Simulation summary

Calculations on Se on P's site next to a vacancy of In in zinc-blende InP in F-43m (charge -1, spin 1/2, about Cs symmetry, nucleus: P with 4 In at 2.56 to 2.57 Å, 4.05 Å from the atom with the most spin) with HSE (remark: the isotropic part lacks core polarization) yield a smallest-magnitude principal value of the ³¹P hyperfine tensor of 16.5 MHz, an intermediate-magnitude principal value of the ³¹P hyperfine tensor of 17.1 MHz and a ³¹P HFC A<sub>zz</sub> (principal value of largest magnitude) of 59.7 MHz.